Calculations on the recoil ejection of SiBr from the surface of H-terminated Si(100)-(2×1) (initially one H per dimer atom) with 6.8 H atoms per nm² replaced by Br (whole SiBr group kicked along the outward surface normal, 3 Si–Si bonds to the surface, group's Si atom 2.10 Å below the topmost atom, 1.18 nm² cell, 0 K) with r2SCAN meta-GGA yield a mean Si-Si anchoring bond length, pre-kick of 2.37 Å, a length of the group's internal Si-Br bond before the kick of 2.22 Å and a group Bader charge q_Bader before recoil of -0.06 e.